DFT results

1. MgTiAuZn (F-43m): LDA ΔHf -0.36 eV/atom
2. rhombohedral Rb₄CdP₂ (R3̄m, rhombohedral): GGA-PBEsol ΔHf -0.31 eV/atom
3. AlSi (P21/m): GGA-PBEsol ΔHf 0.13 eV/atom
4. orthorhombic Hg₃PbS₃Te (Pmn2₁, orthorhombic): r2SCAN+SOC ΔHf -0.27 eV/atom
5. orthorhombic PbSnS₂ (Pmc2₁, orthorhombic): rev-vdW-DF2 ΔHf -0.65 eV/atom
6. tetragonal LaHf₂In₃ (P4/mmm, tetragonal): GGA-PBEsol ΔHf -0.22 eV/atom
7. Y4As3Sb (Cmmm): r2SCAN+SOC ΔHf -1.71 eV/atom
8. cubic Tl₂SBr₆ (Fm3̄m, cubic): optPBE-vdW ΔHf -0.68 eV/atom
9. rhombohedral Be₃Cd₂Zn₂Te₇ (R3m, rhombohedral): optB86b-vdW ΔHf -0.32 eV/atom
10. hexagonal HfPtGe (P6₃mc, hexagonal): PET-MAD-S 1.6 (machine-learned potential) ΔHf -0.98 eV/atom
11. orthorhombic Ta₂WMoP₄ (Amm2, orthorhombic): HSE (remark: doubtful: it includes the strain energy of another functional's geometry) ΔHf -0.85 eV/atom
12. TaMoIr10 (C2/m): vdW-DF-C09 (remark: doubtful: it includes the strain energy of another functional's geometry) ΔHf -0.32 eV/atom
13. MnCu2Ga (P4/mmm): r²SCAN (remark: not the ground state) ΔHf -0.10 eV/atom
14. monoclinic MgCd₂PClI₂ (Pm, monoclinic): GGA-PBEsol ΔHf -0.77 eV/atom
15. rhombohedral BePb₃STe₃ (R3m, rhombohedral): GGA-PBEsol ΔHf -0.24 eV/atom
16. ZrAuCu4 (P6/mmm): SevenNet-l3i5 (machine-learned potential) ΔHf -0.10 eV/atom
17. GaPbS (R-3m): optB88-vdW (remark: doubtful: it includes the strain energy of another functional's geometry) ΔHf -0.38 eV/atom
18. MgCd4Se4S (P1): PBEsol+D3(BJ) (remark: doubtful: it includes the strain energy of another functional's geometry) ΔHf -0.65 eV/atom
19. orthorhombic WZr₂TiN₄ (Pmm2, orthorhombic): MS2 ΔHf -1.34 eV/atom
20. defect chalcopyrite CoGa₂S₄: HSE ΔHf -0.86 eV/atom
21. tetragonal ordered Zn₀.₂Hg₀.₈Se (I4̄, tetragonal): r2SCAN+D4 (remark: doubtful: it includes the strain energy of another functional's geometry) ΔHf -0.35 eV/atom
22. monoclinic ordered Hf₀.₂Ti₀.₈S₂ (C2/m, monoclinic): r2SCAN+rVV10+SOC (remark: doubtful: it includes the strain energy of another functional's geometry) ΔHf -1.64 eV/atom
23. orthorhombic InAl₂BP₄ (Amm2, orthorhombic): GGA-PBEsol ΔHf -0.20 eV/atom
24. tetragonal LiCu₂N₂ (I4/mmm, tetragonal): PET-OMat-S (machine-learned potential) ΔHf 0.39 eV/atom